compound	case	theory	remark	Zn 2p BE shift vs. mean Zn BE of the defect-free film [eV]
underdense amorphous InGaZnO4 of density 4.75 g/cm³	Zn atom (with a share of the trapped electrons; neighbours O at 1.97, 2.06 and 2.10 Å; nearest metal Ga at 2.45 Å; 2.72 Å from the defect) at interstitial H (charge -1; as a hydroxyl; nearest metals Zn at 2.6 Å, Zn at 2.7 Å, In at 3.0 Å, Ga at 3.5 Å and In at 3.8 Å)	LAK ΔSCF on r2SCAN geometries	not checked against measurements; a learned potential made the glass; the structure isn't a minimum in HSE06; metals trap two of the electrons, and in HSE06 such forms are almost never as stable as charge +1; includes a lasting rearrangement of the glass; without the cell's charged background, about 0.2 eV higher per unit of positive charge	-0.04